Calculated properties

Within SevenNet-0 (machine-learned potential), Al₂C₂Sc₂Si (No. 160) (remark: without LO-TO splitting) is found to have a maximum zone-center phonon frequency (no LO-TO splitting) of 680 cm⁻¹.

Within PET-OMAD-S (machine-learned potential), L10 NiZn ((001) plane strained biaxially by -2.4%, remaining dimensions unchanged) (remark: without LO-TO splitting) is found to have a maximum zone-center phonon frequency (no LO-TO splitting) of 294 cm⁻¹.

A sheet of ordered WSe₀.₅Te₁.₅ was studied in PBEsol, where its a equals 3.389 Å, its b-axis lattice constant equals 6.097 Å, its mean nearest-neighbor separation equals 2.674 Å, its geometric thickness (center to center of the outermost atoms) equals 4.165 Å, its shortest bond length from Te to its first coordination sphere equals 2.690 Å and its longest Te–X distance (X = first-shell neighbor) equals 2.786 Å.

ordered Sr₀.₅Ba₀.₅PbS₃ (No. 121) was studied in PBEsol, where its V/N equals 27.8 A^3/atom.

Within r2SCAN, hafnium tungsten oxide (HfWO₅) (No. 107) (remark: doubtful) is found to have a hole effective mass (harmonic mean over directions) of 1.570 m_0.

Si-XII (at 5 gigapascals) was studied in EDIP (force field) (remark: without LO-TO splitting), where its maximum zone-center phonon frequency (no LO-TO splitting) equals 665 cm⁻¹. Experiment gives Si (Fd-3m) at ambient pressure a highest zone-centre phonon of 520 cm⁻¹ (Raman scattering).

Within r²SCAN+D3(BJ), zinc selenide (ZnSe) (No. 129) is found to have a calculated minimum direct energy gap of 2.081 eV. As measured, ZnSe (F-43m) has a band gap of 2.67 eV (300 K, direct).

ordered InOBr₀.₅I₀.₅ (No. 99) (lattice fixed to that of Bi₂O₂BrI) was studied in B3LYP, where its calculated band gap equals 1.01 eV.

Within SevenNet-l3i5 (machine-learned potential), indium gallium antimonide (In₂GaSb₃) (No. 156) is found to have a V/N of 34.5 A^3/atom.

hafnium niobium titanium carbide (Hf₂NbTi₃C₆) (No. 12) ((001)-plane biaxial strain: -1.2%) was studied in r2SCAN, where its longest Ti–X distance (X = first-shell neighbor) equals 2.238 Å and its lattice strain Δd/d_0 of the (001) planes equals 0.579 %.

Within HSEsol, HfO₈SiZr₂ (No. 25) (lattice fixed to that of HfZr₂TiO₈) is found to have a calculated minimum direct energy gap of 2.626 eV.

Ti4Fe2O (C2/m) (+1.5% biaxial strain in the (001) plane, other dimensions held) was studied in PBE (remark: doubtful), where its mean nearest-neighbor separation equals 2.025 Å, its shortest bond length from Fe to its first coordination sphere equals 1.943 Å and its longest Fe–X distance (X = first-shell neighbor) equals 1.943 Å.

hafnium tungsten vanadium nitride (HfW₂VN₂) (No. 99) was studied in SevenNet-0 (machine-learned potential), where its second-order elastic constant C44 equals 84.34 GPa, its Poisson's ratio ν_H in the Hill approximation equals 0.359, its polycrystalline longitudinal sound velocity equals 5.451 km s⁻¹, its polycrystalline shear wave velocity equals 2.559 km s⁻¹ and its Debye characteristic temperature from elastic data equals 372.1 K.

ordered Cd₀.₂₅Mg₀.₇₅O (No. 156) was studied in PBE, where its hole effective mass (harmonic mean over directions) equals 1.199 m_0.

Within MACE-MPA-0 (machine-learned potential), BaSbPO2 (P4/mmm) is found to have a bulk modulus B of 69 GPa.

Within PBEsol, the Sn-Cu compound SnCu (No. 129) is found to have a density of 8.222 g/cm^3, a mean nearest-neighbor separation of 2.659 Å, an a of 3.120 Å, a cell parameter along the c axis of 7.563 Å and an average distance from the Sn site to its 14 nearest neighbors of 3.248 Å.